Relaxed structures from a DFT study of these cases:
- B on Si's site with added H near the interface of Si4O5N2 on Si(001)
- B on Si's site near the interface of Si4O5N2 on Si(001)

They can include metastable forms and reference structures, such as a clean host or a free molecule. Learned potentials proposed many of the starting structures, and made any amorphous part.

A periodic cell (BH6N22O54Si153, charge +3), relaxed in r2SCAN:
236
Lattice="11.5491 0 0 0 11.5491 0 -0.5436 -0.5228 28.8671" pbc="T T T"
O 10.917 7.299 0.16
O 3.318 11.339 0.341
O 0.41 11.361 0.314
Si 10.314 11.423 0.498
Si 9.301 3.847 0.565
O 5.159 6.03 0.599
Si 4.961 11.264 0.621
Si 2.198 3.56 0.661
Si 4.588 7.544 0.654
Si 5.197 3.281 0.825
Si 9.475 7.456 0.999
Si 2.287 7.6 1.016
Si 1.858 11.364 1.127
Si 9.572 1.797 1.815
O 5.574 8.085 1.839
Si 5.483 5.24 2.037
Si 1.803 5.538 2.03
Si 9.564 9.588 1.964
Si 5.503 1.465 2.151
Si 9.393 5.524 2.226
Si 1.846 1.838 2.255
Si 5.553 9.673 2.292
Si 1.832 9.431 2.393
Si 7.602 1.732 3.269
Si 11.359 1.871 3.421
Si 7.406 5.611 3.413
Si 11.414 5.57 3.426
Si 7.634 9.667 3.395
Si 3.662 5.566 3.502
Si 11.348 9.475 3.52
Si 3.714 1.734 3.638
Si 3.707 9.581 3.745
Si 7.513 3.665 4.737
Si 7.514 7.622 4.697
Si 7.601 -0.052 4.828
Si 11.373 -0.085 4.8
Si 11.37 7.512 4.81
Si 3.713 3.7 4.922
Si 11.389 3.721 4.865
Si 3.714 7.521 4.87
Si 3.664 -0.09 5.068
Si 9.42 7.548 6.129
Si 5.684 -0.103 6.236
Si 9.485 -0.085 6.212
Si 1.761 3.702 6.237
Si 5.662 3.692 6.216
Si 9.428 3.722 6.167
Si 1.752 7.55 6.178
Si 5.659 7.57 6.175
Si 1.684 -0.095 6.262
Si 5.659 5.647 7.549
Si 9.432 5.654 7.538
Si 1.729 9.486 7.532
Si 5.633 9.489 7.548
Si 9.458 9.488 7.51
Si 1.744 1.806 7.617
Si 5.644 1.797 7.605
Si 9.466 1.826 7.585
Si 1.762 5.651 7.572
Si 3.7 1.785 8.928
Si 3.714 5.659 8.913
Si 7.548 5.659 8.948
Si 11.371 5.663 8.914
Si 3.668 9.509 8.869
Si 7.553 9.491 8.909
Si 11.376 9.502 8.895
Si -0.164 1.807 8.96
Si 7.552 1.807 8.968
Si -0.151 -0.142 10.294
Si 3.683 -0.148 10.269
Si 7.538 -0.145 10.287
Si -0.154 3.737 10.282
Si 3.704 3.715 10.267
Si 7.52 3.749 10.314
Si -0.152 7.61 10.268
Si 3.679 7.614 10.259
Si 7.533 7.59 10.3
Si 5.596 -0.137 11.634
Si 9.469 -0.141 11.641
Si 1.786 3.702 11.628
Si 9.476 3.691 11.621
Si 9.491 7.624 11.63
Si 5.584 7.672 11.645
Si 1.789 -0.151 11.667
Si 5.588 3.763 11.678
Si 1.765 7.588 11.658
Si 9.502 5.655 12.877
Si 1.754 1.786 13.019
Si 5.606 1.781 12.976
Si 9.439 1.773 12.999
Si 1.766 5.623 12.976
Si 5.482 5.759 12.976
Si 9.451 9.522 13.044
Si 1.845 9.491 13.074
Si 5.661 9.564 13.096
Si 7.533 5.813 14.071
Si 3.703 1.863 14.349
Si -0.15 5.463 14.316
Si -0.197 1.693 14.366
Si 7.51 1.756 14.356
Si -0.123 9.444 14.367
Si 3.579 5.776 14.476
Si 3.769 9.543 14.511
Si 7.593 9.656 14.518
Si 7.34 3.876 15.281
Si -0.188 7.426 15.491
Si 7.613 7.588 15.601
Si 3.685 3.784 15.749
Si -0.217 -0.224 15.79
Si 3.763 -0.003 15.771
Si 11.204 3.549 15.794
Si 7.659 0.031 16.028
Si 3.857 7.674 16.013
Si 9.04 3.865 16.774
Si 5.669 4.459 16.832
Si 9.54 7.098 16.829
Si 5.885 6.815 16.95
Si 1.747 0.098 16.973
H 1.708 1.725 16.992
Si 1.715 3.408 16.972
Si 5.618 0.054 17.237
N 9.299 5.436 17.414
Si 9.671 -0.058 17.495
B 2.791 8.104 17.713
O 8.313 2.768 17.814
O 1.496 7.898 18.046
O 5.417 10.146 18.061
N 5.65 1.365 18.431
O 6.067 3.973 18.38
O 10.249 1.099 18.537
O 6.286 6.963 18.53
N 9.854 7.605 18.476
O 9.482 10.201 18.468
Si 6.912 2.607 18.643
O 1.954 3.625 18.561
Si 9.704 5.962 18.971
O 3.334 8.673 19.021
Si 1.846 -0.047 19.352
Si 4.472 9.956 19.359
N 3.568 -0.14 19.545
O 11.116 5.333 19.458
Si 9.39 8.911 19.452
Si 1.601 8.376 19.646
Si 4.554 1.298 19.803
Si 7.144 7.003 19.914
Si 10.848 1.306 20.05
N 1.042 1.444 19.953
N 7.805 8.611 20.016
O 7.406 2.277 20.133
Si 1.93 2.987 20.076
N 8.48 5.866 20.129
N 1.18 9.981 20.053
N 3.485 2.471 20.585
O 1.287 7.075 20.556
O 5.338 9.542 20.641
O 7.478 -0.373 20.758
Si 0.399 5.619 20.818
O 10.394 9.009 20.785
O 10.582 -0.026 20.913
O 10.156 2.492 20.903
H 6.13 6.779 20.943
O 1.345 4.264 20.974
Si 6.949 9.67 21.03
Si 7.049 1.124 21.244
Si -0.12 10.196 21.234
N 5.364 1.096 21.346
Si 8.992 5.607 21.757
N 10.74 5.838 22.03
H 2.912 0.46 22.079
Si 3.886 1.556 22.1
O 8.596 4.114 22.23
Si 9.25 2.64 22.281
O 8.03 1.566 22.444
O 8.075 6.692 22.528
O 7.192 9.231 22.569
O 0.581 10.382 22.67
Si 7.183 7.782 23.322
O 5.607 7.368 23.374
O 3.949 2.022 23.648
O 10.182 2.442 23.567
Si 10.956 6.154 23.733
H 1.135 4.608 23.818
O 10.811 7.743 24.056
Si 1.024 10.892 24.193
N 0.857 5.449 24.31
O 3.217 8.089 24.338
O 2.532 -0.076 24.38
H 7.056 4.366 24.353
O 9.618 5.535 24.429
O 0.064 0.559 24.615
Si 4.688 7.496 24.706
Si 3.591 1.031 24.942
N 7.825 7.747 24.905
Si 10.498 1.67 24.956
N 0.876 9.482 25.128
N 7.091 4.957 25.171
Si 8.37 6.082 25.321
Si 10.901 8.752 25.339
O 4.933 0.276 25.427
O 4.575 6.023 25.407
O 9.788 9.916 25.413
O 9.22 0.924 25.607
Si 2.194 8.5 25.552
N 5.374 8.622 25.815
O 11.028 2.791 25.974
Si 1.346 5.545 25.974
Si 7.056 8.834 26.029
N 7.279 10.555 26.021
O 3.029 1.946 26.145
Si 5.722 5.145 26.183
O 1.801 7.074 26.213
Si 8.907 11.014 26.241
O 2.468 4.46 26.4
Si 5.949 -0.075 26.662
O 10.876 7.91 26.709
O 2.956 9.381 26.661
N 5.095 3.667 26.802
N 8.867 6.156 26.939
Si 3.402 3.286 27.021
N 0.003 5.254 27.017
Si 4.455 9.108 27.172
O 6.51 1.302 27.31
Si -0.393 3.615 27.354
O 6.291 6.036 27.427
Si 10.457 6.51 27.424
O 7.457 8.383 27.544
O 9.244 11.004 27.832
Si 6.083 2.752 27.932
Si 7.625 6.799 27.947
N 5.105 10.546 27.882
O 0.713 2.83 28.221
O 4.385 7.899 28.224
O 9.874 3.586 28.302
O 7.42 3.462 28.502
H 1.212 7.329 28.534
N 3.189 2.986 28.74

A periodic cell (BH6N22O54Si153, charge -1), relaxed in r2SCAN:
236
Lattice="11.5491 0 0 0 11.5491 0 -0.5436 -0.5228 28.8671" pbc="T T T"
O 10.914 7.29 0.147
O 3.304 11.325 0.322
O 0.398 11.353 0.299
Si 10.303 11.419 0.5
Si 9.303 3.841 0.553
O 5.148 6.028 0.59
Si 4.574 7.54 0.649
Si 4.948 11.256 0.621
Si 2.195 3.563 0.654
Si 5.189 3.285 0.82
Si 9.473 7.449 0.994
Si 2.275 7.591 1.016
Si 1.848 11.355 1.122
Si 9.564 1.792 1.809
O 5.56 8.077 1.831
Si 5.471 5.237 2.034
Si 1.798 5.528 2.027
Si 9.557 9.579 1.96
Si 5.485 1.461 2.132
Si 1.84 1.831 2.234
Si 9.387 5.515 2.216
Si 5.538 9.667 2.284
Si 1.821 9.427 2.381
Si 7.585 1.723 3.264
Si 11.354 1.861 3.414
Si 7.396 5.601 3.411
Si 11.404 5.56 3.431
Si 7.619 9.652 3.391
Si 3.654 5.561 3.511
Si 11.341 9.457 3.518
Si 3.699 1.726 3.634
Si 3.693 9.569 3.741
Si 7.498 3.65 4.739
Si 7.5 7.607 4.706
Si 7.584 -0.065 4.821
Si 11.355 7.5 4.818
Si 11.363 11.451 4.79
Si 3.702 3.686 4.923
Si 11.377 3.703 4.866
Si 3.701 7.516 4.88
Si 3.644 11.45 5.058
Si 9.406 7.534 6.144
Si 9.476 -0.103 6.201
Si 1.746 3.684 6.245
Si 5.647 3.672 6.227
Si 9.413 3.7 6.174
Si 1.736 7.536 6.193
Si 5.644 7.557 6.192
Si 5.661 11.429 6.231
Si 1.669 -0.111 6.261
Si 1.708 9.478 7.545
Si 9.443 9.482 7.521
Si 1.724 1.783 7.626
Si 5.632 1.767 7.611
Si 9.451 1.793 7.587
Si 1.745 5.631 7.586
Si 5.65 5.629 7.563
Si 9.418 5.632 7.551
Si 5.619 9.484 7.562
Si 3.682 1.754 8.937
Si 3.698 5.637 8.927
Si 11.354 5.635 8.937
Si 3.649 9.498 8.882
Si 7.538 9.495 8.927
Si 11.357 9.487 8.916
Si 7.539 1.76 8.975
Si 11.362 1.781 8.974
Si 7.534 5.635 8.965
Si -0.175 -0.161 10.33
Si 3.657 -0.168 10.302
Si -0.177 3.7 10.307
Si 3.686 3.682 10.274
Si 7.524 3.692 10.302
Si -0.173 7.59 10.287
Si 3.659 7.6 10.267
Si 7.532 7.589 10.298
Si 7.525 -0.164 10.357
Si 1.769 3.662 11.646
Si 9.443 3.664 11.645
Si 9.464 7.614 11.647
Si 5.581 7.667 11.625
Si 1.761 -0.175 11.709
Si 5.555 -0.167 11.695
Si 9.466 -0.163 11.719
Si 5.595 3.701 11.651
Si 1.747 7.562 11.672
Si 9.492 5.636 12.879
Si 5.525 5.712 12.877
Si 5.552 1.768 13.032
Si 1.754 5.586 12.975
Si 1.742 1.759 13.072
Si 9.451 1.771 13.072
Si 1.801 9.46 13.109
Si 9.473 9.481 13.12
Si 5.591 9.512 13.151
Si 7.513 5.793 14.06
Si -0.199 5.471 14.287
Si 3.677 5.694 14.335
Si 7.478 1.736 14.385
Si -0.182 1.735 14.467
Si 3.665 1.836 14.458
Si -0.129 9.354 14.466
Si 7.553 9.612 14.526
Si 3.688 9.398 14.586
Si 7.322 3.868 15.293
Si 7.528 7.55 15.629
Si 0.06 7.313 15.671
Si -0.181 -0.24 15.801
Si 3.734 -0.107 15.8
Si 3.568 3.84 15.773
Si -0.227 3.649 15.867
Si 3.533 7.409 15.983
Si 7.622 -0.014 16.052
Si 9.078 3.863 16.736
Si 5.604 4.459 16.792
Si 9.549 7.089 16.76
Si 5.705 6.822 16.947
Si 1.752 0.21 16.998
H 1.74 1.708 17.025
B 1.673 6.942 16.984
Si 1.702 4.609 17.098
Si 5.577 -0.037 17.298
N 9.273 5.435 17.4
Si 9.683 -0.047 17.469
O 8.303 2.768 17.777
O 1.419 7.744 18.142
O 5.367 10.118 18.206
O 6.034 3.962 18.342
N 5.648 1.347 18.422
N 9.785 7.627 18.423
O 10.228 1.111 18.532
O 1.976 3.797 18.543
O 6.242 6.972 18.51
O 9.467 10.229 18.46
Si 6.897 2.61 18.595
Si 9.68 5.998 18.934
Si 1.839 -0.056 19.316
Si 9.383 8.928 19.416
O 11.092 5.396 19.46
O 3.408 8.661 19.524
Si 4.416 9.933 19.534
N 3.551 -0.107 19.608
Si 1.797 8.331 19.576
Si 4.531 1.32 19.775
N 1.048 1.502 19.916
Si 7.113 7.059 19.87
Si 10.875 1.322 20.023
Si 1.919 3.067 19.99
N 7.789 8.659 20.003
N 1.167 9.963 19.969
O 7.394 2.323 20.104
N 8.46 5.92 20.114
N 3.479 2.535 20.547
O 1.327 7.098 20.624
O 7.545 -0.304 20.8
Si 0.431 5.696 20.788
O 10.357 9.026 20.767
O 5.397 9.696 20.803
O 10.638 -0.008 20.908
O 10.142 2.49 20.89
H 6.138 6.841 20.941
O 1.315 4.295 20.978
Si 7.002 9.739 21.051
Si -0.082 10.174 21.137
Si 7.034 1.185 21.223
N 5.353 1.158 21.337
Si 9.003 5.644 21.711
N 10.738 5.873 22.015
H 2.869 0.551 22.076
Si 3.863 1.627 22.051
Si 9.243 2.668 22.248
O 8.619 4.155 22.217
O 7.986 1.649 22.448
O 8.095 6.684 22.566
O 7.305 9.268 22.592
O 0.588 10.345 22.627
Si 7.224 7.816 23.305
O 5.636 7.425 23.365
O 3.941 2.054 23.632
O 10.16 2.454 23.557
H 1.29 4.785 23.694
Si 10.95 6.167 23.698
O 10.783 7.753 24.055
Si 1.018 10.879 24.12
H 7.067 4.391 24.326
N 0.852 5.47 24.295
O 3.224 8.092 24.331
O 2.519 -0.069 24.36
O 9.649 5.538 24.462
O 0.047 0.539 24.571
Si 4.705 7.516 24.683
Si 3.582 1.046 24.897
Si 10.497 1.663 24.917
N 7.827 7.756 24.913
N 0.876 9.484 25.106
N 7.106 4.957 25.163
Si 8.38 6.094 25.306
Si 10.902 8.757 25.327
O 4.917 0.281 25.411
O 4.596 6.033 25.374
O 9.786 9.917 25.432
Si 2.191 8.502 25.535
O 9.223 0.926 25.602
N 5.373 8.628 25.816
Si 1.342 5.55 25.948
O 11.039 2.765 25.961
Si 7.055 8.839 26.027
N 7.272 10.562 26.02
O 3.032 1.953 26.123
Si 5.731 5.15 26.163
O 1.811 7.075 26.212
Si 8.902 11.022 26.24
O 2.471 4.47 26.381
Si 5.929 -0.072 26.646
O 2.95 9.381 26.649
O 10.885 7.912 26.703
N 5.093 3.678 26.789
N 8.863 6.164 26.934
Si 3.398 3.289 27.003
N -0.003 5.251 26.99
Si 4.447 9.109 27.167
O 6.489 1.306 27.297
Si -0.396 3.609 27.328
O 6.29 6.039 27.414
Si 10.455 6.511 27.409
O 7.449 8.388 27.546
O 9.225 11.014 27.834
Si 6.073 2.758 27.925
Si 7.624 6.802 27.941
N 5.093 10.548 27.873
O 0.712 2.839 28.207
O 4.372 7.895 28.216
O 9.869 3.576 28.275
O 7.42 3.455 28.485
H 1.211 7.306 28.528
N 3.184 2.991 28.721

A periodic cell (BH6N22O54Si153, charge +1), relaxed in r2SCAN:
236
Lattice="11.5491 0 0 0 11.5491 0 -0.5436 -0.5228 28.8671" pbc="T T T"
O 10.923 7.291 0.137
O 3.318 11.327 0.327
O 0.413 11.354 0.304
Si 9.309 3.837 0.549
Si 10.318 11.414 0.499
O 5.163 6.029 0.592
Si 4.96 11.254 0.623
Si 2.201 3.567 0.664
Si 4.587 7.54 0.653
Si 5.194 3.285 0.823
Si 9.486 7.447 0.988
Si 2.288 7.595 1.016
Si 1.862 11.357 1.124
Si 9.578 1.79 1.806
O 5.568 8.076 1.841
Si 5.487 5.237 2.033
Si 1.812 5.535 2.027
Si 9.573 9.576 1.958
Si 5.499 1.46 2.135
Si 1.856 1.831 2.241
Si 9.404 5.514 2.211
Si 5.553 9.668 2.285
Si 1.84 9.43 2.385
Si 7.6 1.724 3.261
Si 11.368 1.861 3.411
Si 7.413 5.603 3.405
Si 11.421 5.563 3.423
Si 7.636 9.655 3.389
Si 3.67 5.566 3.508
Si 11.357 9.459 3.515
Si 3.717 1.727 3.638
Si 3.713 9.575 3.746
Si 7.517 3.655 4.733
Si 7.52 7.609 4.697
Si 7.602 -0.061 4.821
Si 11.376 7.501 4.809
Si 11.381 11.453 4.787
Si 3.721 3.692 4.92
Si 11.397 3.709 4.856
Si 3.721 7.518 4.875
Si 3.668 11.454 5.067
Si 9.428 7.535 6.13
Si 5.687 -0.111 6.242
Si 9.496 -0.1 6.198
Si 1.764 3.691 6.236
Si 5.667 3.681 6.222
Si 9.436 3.709 6.161
Si 1.756 7.538 6.183
Si 5.665 7.559 6.184
Si 1.687 -0.107 6.26
Si 9.442 5.639 7.54
Si 1.729 9.476 7.534
Si 9.469 9.477 7.506
Si 1.744 1.793 7.617
Si 5.659 1.787 7.618
Si 9.479 1.806 7.571
Si 1.765 5.636 7.578
Si 5.673 5.635 7.56
Si 5.646 9.48 7.558
Si 3.697 1.772 8.931
Si 3.718 5.644 8.918
Si 11.376 5.645 8.928
Si 3.67 9.498 8.869
Si 7.572 9.48 8.914
Si 11.379 9.486 8.904
Si -0.164 1.793 8.964
Si 7.581 1.791 8.968
Si 7.563 5.644 8.955
Si -0.154 -0.156 10.304
Si 3.677 -0.162 10.275
Si 7.568 -0.159 10.299
Si -0.155 3.714 10.299
Si 3.705 3.699 10.276
Si 7.577 3.723 10.314
Si -0.153 7.595 10.285
Si 3.681 7.604 10.262
Si 7.57 7.579 10.307
Si 5.606 -0.157 11.614
Si 1.779 3.69 11.646
Si 5.628 3.708 11.633
Si 5.604 7.658 11.616
Si 1.778 -0.17 11.681
Si 9.484 -0.163 11.682
Si 9.498 3.707 11.678
Si 1.768 7.574 11.668
Si 9.503 7.607 11.671
Si 5.572 5.703 12.88
Si 5.615 1.747 12.969
Si 1.755 1.768 13.036
Si 9.44 1.763 13.027
Si 1.769 5.613 12.997
Si 9.594 5.663 12.973
Si 1.812 9.474 13.096
Si 5.667 9.549 13.073
Si 9.485 9.5 13.106
Si 7.561 5.785 14.063
Si 3.693 5.688 14.333
Si -0.196 1.716 14.39
Si 7.495 1.716 14.379
Si 3.719 1.803 14.353
Si -0.081 5.58 14.461
Si -0.125 9.416 14.46
Si 3.769 9.504 14.47
Si 7.572 9.637 14.519
Si 7.323 3.85 15.271
Si 7.545 7.564 15.591
Si 3.704 3.754 15.706
Si -0.218 -0.196 15.809
Si 3.768 -0.067 15.785
Si 11.21 3.582 15.816
Si 3.895 7.547 15.817
Si -0.047 7.505 15.858
Si 7.615 -0.013 16.068
Si 9.013 3.857 16.773
Si 5.655 4.448 16.825
Si 9.452 7.115 16.82
H 1.754 1.741 16.942
O 2.657 7.621 16.92
Si 1.754 0.115 16.976
Si 1.734 3.405 16.951
Si 5.833 6.798 16.956
Si 5.572 -0.03 17.323
N 9.21 5.438 17.398
B 1.409 7.809 17.356
Si 9.651 -0.059 17.507
O 8.282 2.754 17.808
O 5.308 10.111 18.179
O 6.035 3.951 18.371
N 5.624 1.342 18.451
O 1.997 3.635 18.531
O 6.253 6.974 18.526
N 9.741 7.601 18.483
O 9.441 10.196 18.465
O 10.205 1.095 18.562
Si 6.881 2.588 18.642
Si 9.614 5.957 18.956
Si 1.803 -0.027 19.349
O 11.018 5.3 19.42
Si 1.634 8.4 19.384
O 3.272 8.697 19.408
Si 9.339 8.919 19.467
Si 4.343 9.913 19.503
N 3.513 -0.103 19.602
Si 4.513 1.301 19.82
N 1.005 1.49 19.935
Si 7.085 7.038 19.921
N 1.069 10.028 19.923
N 7.749 8.641 20.038
Si 10.822 1.32 20.067
O 7.378 2.3 20.14
Si 1.907 3.02 20.057
N 8.406 5.874 20.133
O 1.209 7.093 20.37
N 3.46 2.511 20.596
Si 0.372 5.684 20.72
O 7.488 -0.33 20.797
O 10.329 9.036 20.795
O 5.326 9.648 20.761
O 10.115 2.512 20.907
O 1.308 4.313 20.914
O 10.569 0.008 20.964
H 6.074 6.815 20.953
Si 6.929 9.72 21.067
Si -0.125 10.199 21.166
Si 7.019 1.158 21.261
N 5.336 1.133 21.367
Si 8.977 5.633 21.738
N 10.726 5.871 21.985
H 2.865 0.521 22.102
Si 3.855 1.6 22.105
O 8.588 4.148 22.247
Si 9.224 2.667 22.285
O 7.983 1.622 22.47
O 8.078 6.715 22.536
O 7.225 9.272 22.605
O 0.608 10.354 22.614
Si 7.197 7.813 23.322
O 5.621 7.391 23.373
O 10.159 2.458 23.571
O 3.933 2.048 23.665
H 1.236 4.726 23.712
Si 10.953 6.172 23.683
O 10.793 7.758 24.026
Si 1.024 10.876 24.131
H 7.055 4.388 24.325
N 0.85 5.468 24.28
O 3.222 8.089 24.333
O 2.524 -0.077 24.374
O 9.633 5.551 24.421
O 0.047 0.537 24.551
Si 4.696 7.504 24.697
Si 3.581 1.031 24.936
Si 10.504 1.657 24.932
N 7.827 7.755 24.912
N 0.876 9.478 25.099
N 7.099 4.958 25.158
Si 8.377 6.089 25.304
Si 10.901 8.752 25.314
O 4.925 0.274 25.421
O 4.585 6.026 25.392
O 9.788 9.914 25.415
Si 2.191 8.497 25.538
O 9.231 0.921 25.609
N 5.373 8.623 25.817
Si 1.342 5.541 25.942
O -0.485 2.756 25.963
Si 7.055 8.836 26.033
N 7.278 10.557 26.024
O 3.028 1.936 26.155
Si 5.728 5.144 26.169
O 1.805 7.067 26.203
Si 8.909 11.013 26.241
O 2.466 4.454 26.369
Si 5.941 -0.076 26.656
O 10.881 7.899 26.681
O 2.949 9.373 26.654
N 5.094 3.67 26.791
N 8.868 6.153 26.927
Si 3.399 3.288 27.013
N -0.001 5.243 26.985
Si 4.448 9.107 27.169
O 6.5 1.303 27.304
Si -0.387 3.602 27.333
O 6.295 6.032 27.417
Si 10.459 6.503 27.401
O 7.456 8.38 27.547
O 9.242 10.998 27.833
Si 6.077 2.754 27.929
Si 7.63 6.794 27.939
N 5.1 10.544 27.877
O 0.712 2.838 28.226
O 4.383 7.897 28.222
O 9.865 3.566 28.262
O 7.418 3.457 28.497
H 1.218 7.315 28.53
N 3.189 2.999 28.731

A periodic cell (BH6N22O54Si153, net moment 1 μB), relaxed in r2SCAN:
236
Lattice="11.5491 0 0 0 11.5491 0 -0.5436 -0.5228 28.8671" pbc="T T T"
O 10.917 7.293 0.154
O 3.307 11.325 0.321
O 0.4 11.352 0.298
Si 10.306 11.419 0.496
Si 9.304 3.843 0.564
O 5.152 6.028 0.591
Si 4.95 11.252 0.623
Si 2.199 3.56 0.651
Si 4.574 7.539 0.652
Si 5.198 3.284 0.824
Si 9.474 7.448 0.997
Si 2.274 7.595 1.013
Si 1.85 11.354 1.119
Si 9.563 1.79 1.809
O 5.552 8.074 1.842
Si 5.472 5.238 2.035
Si 1.793 5.53 2.016
Si 9.555 9.581 1.958
Si 5.486 1.458 2.134
Si 1.839 1.83 2.231
Si 9.381 5.517 2.222
Si 5.534 9.666 2.288
Si 1.82 9.428 2.382
Si 7.584 1.724 3.262
Si 11.353 1.861 3.411
Si 7.392 5.607 3.412
Si 11.404 5.561 3.424
Si 7.618 9.656 3.39
Si 3.648 5.563 3.502
Si 11.338 9.46 3.515
Si 3.697 1.726 3.631
Si 3.69 9.573 3.744
Si 7.494 3.654 4.732
Si 7.497 7.611 4.702
Si 7.58 -0.061 4.821
Si 11.353 7.5 4.81
Si 11.358 11.454 4.789
Si 3.695 3.69 4.913
Si 11.376 3.706 4.857
Si 3.696 7.515 4.872
Si 3.641 11.455 5.06
Si 9.405 7.534 6.134
Si 5.659 -0.113 6.232
Si 9.47 -0.099 6.202
Si 1.741 3.688 6.236
Si 5.639 3.68 6.213
Si 9.412 3.706 6.161
Si 1.732 7.537 6.186
Si 5.638 7.558 6.182
Si 1.663 -0.106 6.261
Si 9.415 5.633 7.541
Si 1.703 9.478 7.536
Si 9.439 9.477 7.509
Si 1.717 1.793 7.62
Si 5.624 1.784 7.602
Si 9.444 1.807 7.579
Si 1.74 5.633 7.578
Si 5.643 5.63 7.553
Si 5.614 9.482 7.551
Si 3.676 1.77 8.928
Si 3.692 5.641 8.917
Si 7.529 5.633 8.95
Si 11.349 5.64 8.928
Si 3.644 9.499 8.869
Si 7.533 9.481 8.91
Si 11.35 9.489 8.904
Si 7.53 1.789 8.964
Si 11.355 1.795 8.966
Si -0.185 -0.153 10.306
Si 3.656 -0.16 10.276
Si 7.517 -0.157 10.298
Si -0.184 3.713 10.307
Si 3.681 3.694 10.274
Si 7.52 3.714 10.317
Si -0.183 7.593 10.278
Si 3.651 7.602 10.257
Si 7.521 7.572 10.289
Si 5.568 -0.166 11.643
Si 1.763 3.679 11.646
Si 9.453 7.602 11.635
Si 5.569 7.65 11.618
Si 1.757 -0.162 11.673
Si 9.436 -0.152 11.665
Si 5.582 3.719 11.665
Si 9.447 3.686 11.662
Si 1.739 7.575 11.661
Si 5.489 5.723 12.923
Si 9.506 5.652 12.923
Si 5.579 1.749 12.992
Si 1.744 1.763 13.046
Si 9.428 1.757 13.04
Si 1.744 5.607 12.98
Si 1.792 9.484 13.078
Si 5.611 9.524 13.095
Si 9.418 9.499 13.055
Si 7.501 5.811 14.069
Si -0.163 5.521 14.349
Si -0.2 1.702 14.408
Si 7.475 1.741 14.384
Si 3.694 1.809 14.393
Si 3.614 5.735 14.402
Si -0.187 9.434 14.364
Si 3.717 9.47 14.51
Si 7.54 9.625 14.513
Si 7.305 3.881 15.288
Si -0.026 7.469 15.635
Si 7.503 7.569 15.633
Si 3.644 3.775 15.723
Si -0.191 -0.241 15.794
Si 3.744 -0.088 15.798
Si 11.229 3.592 15.799
Si 7.619 -0.008 16.049
Si 3.576 7.565 15.975
Si 9.04 3.873 16.748
Si 5.609 4.469 16.821
Si 9.51 7.122 16.784
B 1.653 7.688 16.845
H 1.752 1.766 16.99
Si 1.721 3.3 16.989
Si 5.7 6.842 16.976
Si 1.77 11.226 16.997
Si 5.582 -0.033 17.304
N 9.287 5.447 17.39
Si 9.678 -0.056 17.471
O 8.295 2.777 17.79
O 1.37 7.873 18.146
O 5.375 10.113 18.197
N 5.645 1.348 18.434
O 6.033 3.964 18.362
N 9.793 7.625 18.442
O 10.227 1.108 18.525
O 6.252 6.973 18.526
O 9.478 10.22 18.463
Si 6.893 2.607 18.616
O 1.97 3.695 18.567
Si 9.691 5.99 18.939
Si 1.846 -0.086 19.328
O 11.102 5.38 19.449
Si 9.388 8.927 19.436
O 3.416 8.652 19.517
Si 4.43 9.927 19.529
N 3.559 -0.117 19.601
Si 1.809 8.366 19.639
Si 4.54 1.304 19.8
N 1.048 1.453 19.908
Si 7.126 7.05 19.891
Si 10.867 1.301 20.021
Si 1.923 3.006 20.047
N 7.796 8.652 20.014
N 1.183 9.963 20.046
O 7.401 2.314 20.116
N 8.47 5.906 20.114
N 3.481 2.5 20.59
O 1.341 7.072 20.576
O 7.557 -0.315 20.799
Si 0.434 5.67 20.78
O 10.365 9.019 20.784
O 5.404 9.688 20.797
O 10.613 -0.021 20.906
O 10.162 2.485 20.887
O 1.321 4.27 20.971
H 6.143 6.827 20.951
Si 7.009 9.732 21.063
Si 7.054 1.171 21.236
Si -0.096 10.178 21.185
N 5.372 1.137 21.349
Si 9.015 5.638 21.718
N 10.755 5.869 22.011
H 2.914 0.49 22.098
Si 3.886 1.586 22.086
O 8.638 4.145 22.215
Si 9.266 2.661 22.254
O 8.012 1.637 22.451
O 8.104 6.688 22.552
O 7.308 9.264 22.599
O 0.557 10.37 22.668
Si 7.231 7.809 23.314
O 5.644 7.418 23.367
O 10.191 2.443 23.552
O 3.953 2.038 23.651
H 1.264 4.733 23.727
Si 10.965 6.164 23.703
O 10.804 7.75 24.054
Si 1.018 10.887 24.163
H 7.075 4.381 24.33
N 0.864 5.465 24.3
O 3.232 8.09 24.334
O 2.525 -0.074 24.378
O 9.653 5.537 24.449
O 0.065 0.554 24.624
Si 4.712 7.51 24.687
Si 3.589 1.035 24.924
Si 10.496 1.669 24.935
N 7.84 7.748 24.915
N 0.883 9.481 25.124
N 7.113 4.951 25.163
Si 8.39 6.084 25.311
Si 10.909 8.754 25.332
O 4.925 0.27 25.424
O 4.603 6.026 25.373
O 9.794 9.917 25.424
Si 2.202 8.5 25.542
O 9.215 0.924 25.591
N 5.383 8.62 25.82
O 11.008 2.787 25.972
Si 1.352 5.548 25.957
Si 7.065 8.832 26.031
N 7.279 10.554 26.022
O 3.036 1.947 26.139
Si 5.737 5.143 26.164
O 1.816 7.074 26.214
Si 8.907 11.019 26.236
O 2.479 4.466 26.383
Si 5.941 -0.08 26.657
O 10.883 7.91 26.707
O 2.964 9.379 26.653
N 5.101 3.671 26.79
N 8.873 6.152 26.938
Si 3.406 3.288 27.012
N 0.009 5.255 27.002
Si 4.459 9.103 27.172
O 6.498 1.299 27.304
Si -0.391 3.616 27.344
O 6.297 6.034 27.413
Si 10.462 6.509 27.418
O 7.462 8.381 27.547
O 9.235 11.017 27.829
Si 6.083 2.754 27.927
Si 7.63 6.794 27.943
N 5.105 10.54 27.882
O 0.726 2.83 28.197
O 4.383 7.89 28.22
O 9.893 3.596 28.316
O 7.435 3.452 28.475
H 1.209 7.322 28.527
N 3.193 2.992 28.728
